First-principles data

TlCuSbBr6 (C2) by DFT-HSE06 → computed minimum vertical gap between the valence and conduction bands 1.36 eV, computed band gap including spin-orbit coupling 1.24 eV
C₈H₃₀N₄O₂₄Sc₂ (P-1, No. 2) by r2SCAN+rVV10 → closest H–O contact distance 0.97 Å, closest H–C contact distance 1.09 Å, closest N–O contact distance 1.21 Å, closest C–O contact distance 1.43 Å, closest Sc–O contact distance 2.04 Å
C14H12N2O3S (P-1) by r2SCAN+rVV10 → electron effective mass m* 3.10 m_0
C₁₆H₁₉OP (Pc, No. 7) by DFT-HSE06 → computed VBM–CBM gap 4.97 eV